First-principles data

| Crystal | Space group | Case | Theory | Result |
|---|---|---|---|---|
| CaRhBi | Pnma | - | r²SCAN | V_zz(Ca) 0.23 ×10²¹ V/m²; electric field gradient asymmetry η at the calcium nucleus 0.23; absolute value of the nuclear quadrupole coupling constant of calcium 0.231 MHz; highest ν_NQR(Ca) 0.049 MHz; V_zz(Rh) 6.35 ×10²¹ V/m²; electric field gradient asymmetry η at the rhodium nucleus 0.15 |
| CuHg2NiF8 | P-1 | - | r2SCAN+U | computed smallest direct band-gap energy E_g,dir 1.95 eV; computed electronic band gap E_g with SOC included 1.90 eV |
| CaRu2P2 | I4/mmm | - | r²SCAN | absolute value of the nuclear quadrupole coupling constant of ruthenium 28.3 MHz; highest ν_NQR(Ru) 8.50 MHz; V_zz(P) 3.67 ×10²¹ V/m²; electric field gradient asymmetry η at the phosphorus nucleus 0.00 |
| Ba3SrBi2O9 | P-3m1 | - | r²SCAN | energy above the ground-state hull 13 meV atom⁻¹; cohesive energy of the solid 4.71 eV per atom; ρ_calc 7.07 g cm⁻³; ΔH_f (incl. SOC) -2.113 eV per atom |
| LaPd2Al | P63/mmc | - | r²SCAN | reflectance dip wavelength 490 nm; minimum reflectance of the dip 35 % |
| BaMgMo2O8 | P-3m1 | - | r²SCAN | hole eff. mass (ab plane) 2.4 m0 |
| ZnIn2 | I4/mcm | - | r²SCAN | formation enthalpy 0.03 eV per atom |
| SrPdBi2 | P4/nmm | - | r2SCAN+rVV10 | formation enthalpy -0.64 eV per atom |
| VRuIr2 | P4/mmm | 193Ir Mössbauer spectroscopy | r²SCAN | chemical isomer shift of Ir relative to iridium metal 1.08 mm/s |
| Tl3ErSb2S6 | C2/m | - | r2SCAN+rVV10 | V_zz(Sb) -0.74 ×10²¹ V/m²; electric field gradient asymmetry η at the antimony nucleus 0.04; absolute value of the nuclear quadrupole coupling constant of antimony 9.77 MHz; highest ν_NQR(Sb) 2.93 MHz |
| Yb3Ga4Ge6 | C2/m | - | r²SCAN | formation enthalpy -0.46 eV per atom |
| MgAu12Zn6 | R-3 | - | r²SCAN | N(E_F) including spin-orbit coupling 0.29 per eV per atom |